Simulation summary

HSE06 on r2SCAN geometries run on low-density non-crystalline InGaZnO₄ (mass density 5.24 g/cm³), O atom (bonded to 2 Ga and 1 Zn; 3.58 Å from the defect) at an O vacancy holding one H (charge +1; as H on metal; the missing O was bonded to 1 In and 2 Zn; nearest metals Zn at 1.8 Å, In at 2.2 Å, Zn at 2.9 Å, Ga at 3.1 Å and Ga at 3.2 Å) (remark: such values missed their lab check; a learned potential made the glass) finished: ¹⁷O quadrupolar coupling constant C_Q = 5.68 MHz